Computed values

## interstitial H near the interface of SiO2 on the polar faces of 4H-SiC (model 3), 0.1 Å into the amorphous SiO2 from interface 2, the C face, (000-1), of 4H-SiC against SiO2, bonded to 1 C at charge +1, bonded to 1 Si at charge -1
hybrid DFT (HSE06) results
remark: one site in one model; its depth differs with its charge
total spin moment in charge state -1: 0.00 μB
shortest bond distance from the H atom, to a neighbouring Si, charge state -1: 1.500 Å
net atomic charge on the H atom from IAO population analysis, charge state -1: -0.22 e